Simulation summary

compound	symmetry	method	remark	current spin polarization along the optimal direction [%]	largest altermagnetic splitting between spin-up and spin-down bands [eV]	mean altermagnetic spin-splitting energy ⟨ΔE⟩ [eV]
Y4Co3Ni	Cc	r2SCAN	not an altermagnet, but too close in energy to one to be ranked	0.00	0.00	0.000
LiMnMoO4F	P-1	r2SCAN	not an altermagnet	0.00	0.00	0.000